Computed values

1. OCH3-functionalized α-cristobalite SiO2(101) (4.9 groups nm⁻²), reaction aniline → NHPh* + H* (by N-H scission, opening one of the surface's Si-O bonds), cell footprint 1.63 nm², gas pressure set to 10 Pa: transition-state theory on HSE06-D3(BJ)//r2SCAN+rVV10 (remark: r2SCAN+rVV10 missed its lab check on sticking probabilities; with estimated vibrations) log10 of the rate constant from the adsorbed state in s⁻¹ at 250 °C -10.4
2. a-Al2O3 with a surface OH coverage of 7.2 per nm², reaction AlMe3 → AlMe2* + Me* (AlMe3 = trimethylaluminium) at a full inhibitor layer of (dimethylamino)trimethylsilane (bound by SiMe3(NMe2) + H* → SiC3H9* + C2H7N; 2.7 per nm²), less one molecule per cell,, cell footprint 1.11 nm², gas pressure set to 10 Pa: transition-state theory on optB88-vdW//r2SCAN+rVV10 (remark: not checked against measurements; from a constrained structure, not a true saddle; one patch of a glass that a learned potential made; the slab has a lower form; with estimated vibrations) log10 of the rate constant from the adsorbed state in s⁻¹ at 250 °C -8.5
3. a-HfO2 with a surface OH coverage of 6.7 per nm², reaction HfCp2Cl2 → HfC10H10Cl* + Cl* (HfCp2Cl2 = dichlorobis(cyclopentadienyl)hafnium), cell footprint 1.19 nm², gas pressure set to 10 Pa: transition-state theory on HSE06-D3(BJ)//r2SCAN+rVV10 (remark: r2SCAN+rVV10 missed its lab check on sticking probabilities; one patch of a glass that a learned potential made; the saddle covers only part of the step; with estimated vibrations) log10 of the rate constant from the adsorbed state in s⁻¹ at 250 °C -1.3
4. W(110) (clean surface), reaction Mo(NtBu)2(NMe2)2 → Mo(NtBu)(NMe2)2* + NtBu* (Mo(NtBu)2(NMe2)2 = bis(tert-butylimido)bis(dimethylamido)molybdenum) at a full inhibitor layer of trimethoxy(propyl)silane (bound by Si(nPr)(OMe)3 → SiC5H13O2* + CH2O* + ½ H2; 2.0 per nm²), less one molecule per cell,, cell footprint 1.48 nm², gas pressure set to 10 Pa: transition-state theory on optB88-vdW//r2SCAN+rVV10 (remark: not checked against measurements; a higher saddle may lie on the way; the reference layer relaxed to a lower form; with estimated vibrations) log10 of the rate constant from the adsorbed state in s⁻¹ at 250 °C -5.4
5. β-Si3N4(0001) with mixed OH/NH termination (6.0 and 6.0 groups per nm², respectively), reaction O-[C4H12NSi]* + MoO2Cl2 → O-MoOCl2(O[C4H12NSi])* at a full inhibitor layer of bis(dimethylamino)dimethylsilane (bound by SiMe2(NMe2)2 + H* → SiC4H12N* + C2H7N; 2.0 per nm²), cell footprint 1.50 nm², gas pressure set to 10 Pa: transition-state theory on optB88-vdW//r2SCAN+rVV10 (remark: not checked against measurements; from a constrained structure, not a true saddle; the slab has a lower form; with estimated vibrations) log10 of the rate constant from the adsorbed state in s⁻¹ at 400 °C -5.0